{"compound": "delafossite AgScO2", "space_group": "R-3m, no. 166", "system": "(11-20) facet, top layer AgScO2, then AgScO2", "method": "r2SCAN", "average surface stress (fxx + fyy)/2 (positive in tension) [N/m]": 0.1}
{"compound": "C15 LuRh2", "system": "(111) facet, top layer a half-occupied layer of Rh, then Lu", "method": "r2SCAN", "average surface stress (fxx + fyy)/2 (positive in tension) [N/m]": 2.6}
{"compound": "RhSbS", "space_group": "P213, no. 198", "system": "(210) facet, top layer 2 Sb, then 2 Rh", "method": "r2SCAN", "average surface stress (fxx + fyy)/2 (positive in tension) [N/m]": 0.7}
{"compound": "CoNiAl2", "space_group": "P4/mmm", "system": "(001) surface, ending in half a plane of Ni over Al", "method": "r2SCAN", "average surface stress (fxx + fyy)/2 (positive in tension) [N/m]": 1.8}
{"compound": "B2 ScMg", "space_group": "Pm-3m", "system": "(111) surface, ending in half a plane of Mg over Sc", "method": "r2SCAN", "average surface stress (fxx + fyy)/2 (positive in tension) [N/m]": 0.6}
{"compound": "KAgSe", "space_group": "P4/nmm, no. 129", "system": "(100) facet, top layer a half-occupied layer of KAgSe, then KAgSe", "method": "r²SCAN+rVV10", "average surface stress (fxx + fyy)/2 (positive in tension) [N/m]": -0.2}
{"compound": "Ag2InSnS4", "space_group": "Pmn21, no. 31", "system": "(110) facet, top layer Sn, then S", "method": "r²SCAN+rVV10", "average surface stress (fxx + fyy)/2 (positive in tension) [N/m]": 0.8}
{"compound": "Bi3GaO6", "space_group": "Cmc21, no. 36", "system": "(130) facet, top layer O, then Bi2O", "method": "r2SCAN", "average surface stress (fxx + fyy)/2 (positive in tension) [N/m]": 0.3}
{"compound": "manganese(II) chromate", "space_group": "Cmcm, no. 63", "system": "(011) facet, top layer 4 O, then Cr", "method": "r²SCAN+U", "average surface stress (fxx + fyy)/2 (positive in tension) [N/m]": 0.3}
{"compound": "Tl4V2O7", "space_group": "P-3m1", "system": "(0001) surface, ending in Tl over 3 O", "method": "r2SCAN", "average surface stress (fxx + fyy)/2 (positive in tension) [N/m]": 0.5}
{"compound": "Nb4VS8", "space_group": "P63/mmc", "system": "(10-10) surface, ending in half a plane of Nb over 2 S", "method": "r2SCAN", "average surface stress (fxx + fyy)/2 (positive in tension) [N/m]": 0.7}
{"compound": "Ti2WO6", "space_group": "P-31m, no. 162", "system": "(10-10) facet, top layer TiO2, then WO2", "method": "r2SCAN", "average surface stress (fxx + fyy)/2 (positive in tension) [N/m]": 0.2}